{"formula": "TiPo", "sg": "P6_3/mmc, hexagonal", "xc": "PBEsol", "computed band gap [eV]": 0.0}
{"formula": "(100) SnCs2BrI3 surface", "sg": "Immm, orthorhombic", "case": "d_slab = 11.5 Å", "xc": "HISS", "computed band gap [eV]": 2.0}
{"formula": "(100) Pd2Ge3 surface", "sg": "Pnma, orthorhombic", "case": "d_slab = 8.4 Å", "xc": "PBEsol", "computed band gap [eV]": 0.0}
{"formula": "MgZn4Se5", "sg": "I-4", "case": "(100) surface, 13.5 Å film", "xc": "HSE06", "computed band gap [eV]": 2.1}
{"formula": "Sb2Te3", "sg": "P-3m1, trigonal", "xc": "HSE06+D3", "computed band gap [eV]": 0.6, "expt.": "Sb2Te3 (tetradymite, R-3m): band gap 0.3 eV (298 K)"}
{"formula": "La2Ni2O5", "sg": "P42/m", "xc": "HISS+SOC", "computed band gap [eV]": 4.5}
{"formula": "(010) SrLiAs surface", "sg": "Pnma, orthorhombic", "case": "d_slab = 4.5 Å", "xc": "PBEsol", "computed band gap [eV]": 0.5}
{"formula": "TeS", "sg": "C2, monoclinic", "xc": "B3LYP", "computed band gap [eV]": 1.7}
{"formula": "(100) Ag3AsS4 surface", "sg": "Pmn2_1, orthorhombic", "case": "d_slab = 15.5 Å", "xc": "HSE06", "computed band gap [eV]": 2.2}
{"formula": "GaAl5Pd3Ru3", "sg": "Cmm2, orthorhombic", "xc": "PBEsol", "computed band gap [eV]": 0.0}
{"formula": "(11-20) AlGaSe3 surface", "sg": "R3c, rhombohedral", "case": "d_slab = 9.7 Å", "xc": "HSE06", "remark": "doubtful: the cells may differ in a second way, such as a distortion that only some of them made, so their differences needn't come from the stated change", "computed band gap [eV]": 2.3}
{"formula": "(001) PtGeTe surface", "sg": "P2_13, cubic", "case": "d_slab = 9.4 Å", "xc": "HSE06", "computed band gap [eV]": 0.3}
{"formula": "GaLiSeS", "sg": "I2_12_12_1, orthorhombic", "xc": "HSE06", "computed band gap [eV]": 3.7}
{"formula": "SbSe2", "sg": "C2/m, monoclinic", "xc": "HSE06+D3", "computed band gap [eV]": 1.3}
{"formula": "(10-10) AuPdPt2Mg4 surface", "sg": "R-3m, rhombohedral", "case": "d_slab = 5.2 Å", "xc": "r2SCAN", "computed band gap [eV]": 0.0}
{"formula": "Nb5Ru3", "sg": "P4/mmm", "xc": "HSE06", "computed band gap [eV]": 0.0}
{"formula": "(110) KF surface", "sg": "Pm-3m, cubic", "case": "d_slab = 13.5 Å", "xc": "HSE06", "computed band gap [eV]": 6.3, "expt.": "bulk KF (Fm-3m): band gap 11.0 eV"}
{"formula": "ReSeTe", "sg": "P-1, triclinic", "xc": "rVV10", "computed band gap [eV]": 0.6}
{"formula": "HfAg2Cl6", "sg": "P-31m, trigonal", "case": "2D sheet, N = 4 layers", "xc": "HISS+SOC", "computed band gap [eV]": 4.8}
{"formula": "(100) Ag3Au3Mg2 surface", "sg": "Immm, orthorhombic", "case": "d_slab = 9.6 Å", "xc": "optB88-vdW", "computed band gap [eV]": 0.0}
{"formula": "(101) Ga3Cs2 surface", "sg": "I4/mmm, tetragonal", "case": "d_slab = 11.6 Å", "xc": "HSE06", "computed band gap [eV]": 0.0}
{"formula": "(100) PbKF2Br surface", "sg": "Cmcm, orthorhombic", "case": "d_slab = 8.9 Å", "xc": "N12-SX", "computed band gap [eV]": 5.0}
{"formula": "(001) LaAs2 surface", "sg": "P2_1/c, monoclinic", "case": "d_slab = 5.1 Å", "xc": "HISS+SOC", "computed band gap [eV]": 0.6}
{"formula": "(11-20) BiGa4In surface", "sg": "P6/mmm, hexagonal", "case": "d_slab = 4.7 Å", "xc": "HSE06", "computed band gap [eV]": 0.0}